We ran r2SCAN+rVV10 on (H5O2)2(SeO4) in P-421c and found that its V/N is 9.4 Å³ per atom.
We ran r2SCAN on La3Y3MgS8 in R-3m, #166 and found that its lanthanum 5d density of states at the Fermi energy per eV per lanthanum atom is 0.60, its lanthanum 4f density of states at the Fermi energy per eV per lanthanum atom is 0.13, its yttrium 4d density of states at the Fermi energy per eV per yttrium atom is 0.44 and its sulfur 3p density of states at the Fermi energy per eV per sulfur atom is 0.041.
We ran r2SCAN on BaNi4Sb2 in R-3m and found that its free-carrier plasma frequency is 3.52 eV, its Fermi-surface rms average of vF is 4.25 ×10⁵ m/s, its bulk resistivity × electron mean free path is 17.9 ×10⁻¹⁶ Ω m², its ħω_p,min is 1.34 eV, its ωp,max is 4.20 eV and its resistivity × MFP along the best axis is 12.6 ×10⁻¹⁶ Ω m².
We ran r2SCAN+rVV10 on Hg2SnGeAs4 in I-4, #82 and found that its real part of the dielectric function at 633 nm is 7.2 and its imaginary relative permittivity (2nk) at 633 nm is 13.
When MgAu2 in C2/m, #12 is calculated with r2SCAN, the imaginary part of the interband dielectric function at 3 eV is 4.8 and the imaginary part of the interband dielectric function at 5 eV is 3.9.
We ran r2SCAN on Pt3B in P2221, #17 and found that its resistivity–mean free path product along the worst axis is 18.0 ×10⁻¹⁶ Ω m².
We ran r2SCAN on PrNiGe in Pnma, #62 and found that its resistivity–mean free path product along the worst axis is 22.3 ×10⁻¹⁶ Ω m².
When BiHfTaO6 in P-31c is calculated with r2SCAN, the Vzz(Bi) is -4.21 ×10²¹ V/m², the asymmetry parameter η of the Bi EFG tensor is 0.00, the absolute value of the nuclear quadrupole coupling constant of bismuth is 42.9 MHz, the highest zero-field quadrupole resonance frequency of the Bi nuclei is 7.16 MHz, the Vzz(Hf) is 9.69 ×10²¹ V/m² and the asymmetry parameter η of the Hf EFG tensor is 0.00.
We ran r2SCAN on La2GaSi3 in Imm2, #44 and found that its shear modulus is 48.2 GPa, its Young's modulus (Y) is 120 GPa, its Poisson ratio is 0.25, its D_calc is 5.39 g/cc, its bulk modulus −V(∂P/∂V) is 78.2 GPa and its universal elastic anisotropy index is 0.37.
When HoCu4Al8 in I4/mmm is calculated with r2SCAN, the mean atoms-in-molecules (AIM) basin volume for Ho is 16.6 Å^3, the mean atoms-in-molecules (AIM) basin volume for Cu is 18.4 Å^3 and the mean atoms-in-molecules (AIM) basin volume for Al is 12.9 Å^3.
We ran r2SCAN on RhCuAl2 in Cmme, #67 and found that its formation energy per atom is -0.75 eV per atom.
When As2S5 in Fdd2, #43 is calculated with r2SCAN+rVV10, the electron effective mass is 0.96 m_e.
When InTaO4 in C2/m, #12 is calculated with HSE06, the computed band gap is 5.18 eV.
We ran r2SCAN on Pd6Zn2As in P42/mnm, #136 and found that its spectral reflectance R(λ) at 450 nm is 52 %, its spectral reflectance R(λ) at 550 nm is 57 %, its spectral reflectance R(λ) at 633 nm is 59 % and its spectral reflectance R(λ) at 650 nm is 60 %.
We ran r2SCAN on Tb2Mo3Si4 in P21/c, #14 and found that its shortest Si–Si distance is 2.52 Å, its dNN(Mo–Si) is 2.53 Å and its dNN(Tb–Si) is 2.81 Å.
When Rh5AuZn6 in Immm, #71 is calculated with r2SCAN, the formation energy per atom is -0.44 eV per atom.